Q: What does rev-vdW-DF2 give for the reaction HfH(cyclo[CCHCHCHCH])Cp(NH)Cl* → Hf(cyclo[CCHCHCHCH])Cp(NH)Cl* + H* on Hf/N-terminated HfN(100) (remark: the saddle has no imaginary mode on a rigid slab)?
A: The Hf-H distance in the transition state (breaking bond) is 3.66 Å, the net Bader charge on the adsorbate in the transition state is -1.98 e and the zero-point correction to the forward barrier is -0.05 eV.